DFT results

M'-GdTaO$_4$
functional: r²SCAN
theoretical least direct gap: 4.76 eV
theoretical band gap with spin-orbit coupling: 4.47 eV

rhombohedral IrTe$_6$Br$_3$ (No. 167), Se$_{Br}$ defect
functional: r2SCAN+rVV10 with HSE06 band edges
remark: further charges may be stable
unpaired electrons (charge 0): 1
unpaired electrons (charge -1): 0.00

(110) tetragonal BaSr$_3$Bi$_2$O surface (No. 107), top layer half a plane of Sr, then BaSrBi$_2$O
functional: r2SCAN+rVV10
surface energy: 0.72 J/m²

hexagonal La$_2$O$_3$ (No. 164), (N$_{O}$–Sr$_{La}$) defect complex
functional: HSE06
remark: N_O–Sr_La(+6) may not be converged; the host may rearrange around N_O(+7); N_O(+7) may not be converged; the host may rearrange around Sr_La(+1)
binding energy (positive if they attract) (Fermi level at the host's own trapped hole's level): 0.71 eV

orthorhombic Mg$_3$ZnO$_4$ (No. 65), Vac$_{Zn}$ defect
functional: r2SCAN with HSE06 band edges
unpaired electrons (charge -1): 1
unpaired electrons (charge -2): 0.00

monoclinic BaBi$_2$B$_4$O$_{10}$ (No. 14), F$_{O}$ defect, Wyckoff 4e, fractional coordinates (0.44, 0.12, 0.41), defect formation energy minimized over allowed chemical potentials
functional: r2SCAN with HSE06 band edges
formation energy with Fermi level in mid gap: 0.46 eV

Sr$_x$Ca$_{1-x}$WO$_4$ (x = 0.35) (No. 88), statistically disordered mixed crystal
functional: HSE06
theoretical band gap with spin-orbit coupling: 5.78 eV
theoretical gap bowing: 0.07 eV

2H-WSe2 (P63/mmc), Cl on Se's site next to interstitial H
functional: HSE06
transition level above valence band (+2/+1): 0.56 eV
transition level below conduction band (+2/+1): 0.89 eV
transition level above valence band (+1/0): 0.57 eV
transition level below conduction band (+1/0): 0.87 eV
transition level above valence band (0/-1): 1.31 eV
transition level below conduction band (0/-1): 0.13 eV

(001) monoclinic Ag$_2$Ga$_2$TeS$_3$ surface (No. 5), top layer S, then Ga, from the bulk band edges
functional: HSE06
electron affinity: 4.51 eV

monoclinic MgTi$_2$O$_2$(PO$_4$)$_2$ (No. 14), Mg$_{Ti}$ defect, Δμ at the growth limit of lowest defect ΔH$_f$
functional: r2SCAN with HSE06 band edges
formation energy with Fermi level in mid gap: 1.87 eV

(11-20) hexagonal NaSm$_3$SiS$_7$ surface (No. 173), top layer half a plane of Na$_2$Si$_2$S$_2$, then 2 S
functional: r²SCAN
surface energy: 0.80 J/m²

Li4Ba3Bi4 (Immm), (121) surface, ending in Li over Bi
functional: r2SCAN+rVV10
work function: 3.57 eV